F substituting for O in tetragonal Cs$_{3}$PtO$_{4}$ (I4/mmm, no. 139) (substituted fraction x = 1/16) was studied in DFT-LDA, where its density of states within about 0.4 eV of the Fermi level equals 0.880 states/eV per atom.
A (110)-oriented surface of tetragonal Be$_{2}$SeTe (I-42d, no. 122) (thickness t = 7.6 Å) was studied in HSE, where its surface energy equals 0.46 J/m².
rhombohedral K$_{9}$Ba$_{9}$Sb$_{8}$Te (R3m, no. 160) (pair in the far arrangement) was studied in optB88-vdW (remark: doubtful: it includes the strain energy of another functional's geometry), where its interaction energy of the pair (negative for attraction) equals 0.166 eV.
Within HSEsol, a (11-20)-oriented surface of trigonal CdHgSSe (P3m1, no. 156) (thickness t = 8.5 Å) is found to have an electron affinity of 4.29 eV.